Simulation summary

## hexagonal Na3Sb, Bi dopant on a Sb site (Bi_{Sb}), substituted fraction x = 1/6
DFT (r2SCAN) results
cell length a: 5.343 Å
cell parameter along the c axis: 9.505 Å
average of the 11 shortest interatomic distances from the doping site: 3.330 Å
ΔV_atom/V_atom: 0.595 %